DFT results

According to HSE06 at r²SCAN's lattice, interstitial hydrogen next to nitrogen incorporated on the oxygen sublattice (H_i–N_O) in tetragonal HfSiO4 (space group I41/amd) (charge state +2, C1 symmetry) has a H...O separation between the hydrogen of the defect and the closest acceptor it points towards of 1.965 Å and a length of the defect's N-H bond of 1.027 Å.
At the r2SCAN meta-GGA level, interstitial hydrogen next to strontium incorporated on the hafnium sublattice (H_i–Sr_Hf) in monoclinic ZrHfO4 (space group Pc) (polar orthorhombic phase, Hf and Zr in alternate (001) planes, charge -1, C1 symmetry, atom: the defect's H, with 1 O, 1 Zr and 1 Hf as neighbours) shows a H···O distance to the nearest acceptor that the O–H bond points toward of 1.95 Å, an O···O distance to the nearest acceptor that the O–H bond points toward of 2.66 Å and an O–H···O bond angle for the closest acceptor that O–H points towards of 127 °.
At the r2SCAN meta-GGA level, interstitial hydrogen next to nitrogen incorporated on the oxygen sublattice (H_i–N_O) in monoclinic ZrO2 (space group P21/c) (charge +2, at a 3-fold site of O, C1 symmetry, atom: the defect's H, with 1 N as neighbours) shows a H···A distance (A = nearest acceptor faced by N–H, here O) of 2.15 Å, a donor–acceptor distance d(N···O) for the closest acceptor faced by N–H of 2.68 Å and a N–H···O bond angle for the closest acceptor that N–H points towards of 110 °.
According to RPBE at r²SCAN's lattice, interstitial hydrogen next to nitrogen incorporated on the oxygen sublattice (H_i–N_O) in α-Al2O3 (charge state 0, C1 symmetry) has a H...O separation between the hydrogen of the defect and the closest acceptor it points towards of 1.859 Å and a length of the defect's N-H bond of 1.028 Å.
At the r2SCAN meta-GGA level, interstitial hydrogen next to aluminum incorporated on the yttrium sublattice (H_i–Al_Y) in cubic Y2O3 (space group Ia-3) (charge +1, C1 symmetry, atom: the defect's H, with 1 O and 2 Y as neighbours) (remark: the structure may be metastable in r2SCAN) shows a H···O distance to the nearest acceptor that the O–H bond points toward of 1.82 Å, an O···O distance to the nearest acceptor that the O–H bond points toward of 2.78 Å and an O–H···O bond angle for the closest acceptor that O–H points towards of 165 °.